C15 ScAl2 (Fd-3m) (at 2.5 GPa) was studied in DFT-r2SCAN, where its atomic volume equals 17.5 Å³ per atom.

Within DFT (LDA), Mo₄SSeTe₆ (Pm) is found to have a directionally averaged hole effective mass (harmonic mean) of 1.448 mₑ.

CoNi₂Pd₃ (Amm2) was studied in MACE-MPA-0 (machine-learned potential), where its atomic volume equals 13.4 Å³ per atom.

Within DFT-PBE, AuBr₆Na₂Y (Fm3̄m) is found to have a calculated E_g^dir of 2.154 eV.

Ruddlesden-Popper Ba2SnO4 (I4/mmm) (-1.5% biaxial strain in the (001) plane) was studied in PET-OMat-S (machine-learned potential) (remark: without LO-TO splitting), where its highest optical phonon frequency at Γ equals 609 cm^-1.

Within PW91, Cd₄SeTe₃ (Cm) (-1.2% isotropic strain within the (100) plane) is found to have an atomic volume of 34.1 Å³ per atom.

In₃O₆Sc (R3) (+0.8% isotropic strain within the (0001) plane) was studied in MACE-MPA-0 (machine-learned potential), where its strain energy per atom equals 1.534 meV/atom and its mean in-plane normal stress in the tension-positive convention equals 2.368 GPa.

gallium(III) phosphide (GaP) (F4̄3m) (keeping the GaAs lattice) was studied in WC, where its calculated E_g^dir equals 0.455 eV. In the lab, unstrained GaP (F-43m) shows a smallest direct gap of 2.77 eV (E0 transition).

O₉Pb₂SrTi₃ (Cmmm) (P = 4 GPa) was studied in PET-MAD-S 1.6 (machine-learned potential), where its atomic volume equals 11.8 Å³ per atom.

Within DFT-r2SCAN, CsF₇K₂V (P4/mbm) is found to have a net magnetization of 0.09 μ_B/atom.

Within PBE+U, KN₃NiO₉ (P6̄c2) is found to have a unit-cell parameter a of 7.099 angstrom and a lattice parameter c of 9.100 angstrom.

Within DFT-r2SCAN, silicon carbide (SiC) (P3m1) (+3% isotropic strain within the (101̄0) plane) is found to have a conduction-band effective mass of 0.36 mₑ. When unstrained SiC (α, P63mc) is measured, the electron mass is 0.6 m_e (averaged effective mass).